{"compound": "WTaS5", "space_group": "#15", "method": "DFT (r2SCAN)", "minimum distance from S to its nearest neighbors [Å]": 2.314, "maximum first-shell bond length around sulfur [Å]": 2.956}
{"compound": "SiSSe", "space_group": "P21/c", "method": "HSE06+D3", "minimum distance from S to its nearest neighbors [Å]": 2.130, "maximum first-shell bond length around sulfur [Å]": 2.133}